Calculated properties

Be2ZnHgS4 (Pm) by r²SCAN → mean electron effective mass 0.30 electron masses
LaNiBi (F-43m) by HSEsol → mean electron effective mass 0.43 electron masses
ZnInAsSe (R3m) by r2SCAN-L → mean electron effective mass 0.05 electron masses
Y2VAsO8 (I-4m2) by MS2 → mean electron effective mass 2.28 electron masses
Bi2O2ClBr (P4mm), ultrathin sheet, 1 layer by r2SCAN+D3(BJ) → mean electron effective mass 0.27 electron masses
Sb4STe5 (Cm), ultrathin sheet, 2 layers by rVV10 (remark: doubtful: the gap is so narrow that the bands may be inverted) → mean electron effective mass 0.11 electron masses
Rb3K2LiBi2 (R-3m) by r²SCAN → mean electron effective mass 0.13 electron masses
Cu2CdSiS2Se2 (P1) by GGA-PBEsol (remark: doubtful: it relaxed to a cell whose proportions differ from the given one's by over 8%) → mean electron effective mass 0.11 electron masses
HgMg2Se2Te (P3m1) by r2SCAN+D3(BJ) → mean electron effective mass 0.12 electron masses
KMgSbCl6 (P312) by SCAN+rVV10 → mean electron effective mass 1.40 electron masses
HgNO3I (Pnma), ultrathin sheet, 1 layer by r2SCAN+D3(BJ) → mean electron effective mass 2.14 electron masses
PbHf3O7 (P21/m) by GGA-PBEsol → mean electron effective mass 0.82 electron masses
InGaS2 (C2/c) by r²SCAN → mean electron effective mass 0.30 electron masses
NaLiCaBr4 (Cm) by GGA-PBEsol → mean electron effective mass 0.34 electron masses
LaBS3 (P21/m) by LAK → mean electron effective mass 0.99 electron masses
RaCa2As2 (P-3m1) by HSE → mean electron effective mass 0.54 electron masses
Ca2AlNbO6 (P21/c) by GGA-PBEsol → mean electron effective mass 1.41 electron masses
Ba5SrTiO8 (Immm) by GGA-PBEsol → mean electron effective mass 0.63 electron masses
Cs2AgIrCl6 (Fm-3m) by GGA-PBEsol → mean electron effective mass 0.37 electron masses
Li4Ge2S5O (Cm) by GGA-PBEsol → mean electron effective mass 0.37 electron masses
AsNbO4 (P-1) by r2SCAN+D3(BJ) → mean electron effective mass 2.29 electron masses
La5NO2SeS3 (Cm) by r²SCAN (remark: doubtful) → mean electron effective mass 1.23 electron masses
InGaAl2Se6 (Cm) by SCAN → mean electron effective mass 0.20 electron masses
ZrS2 (R-3m), ultrathin sheet, 3 layers by rVV10 → mean electron effective mass 0.49 electron masses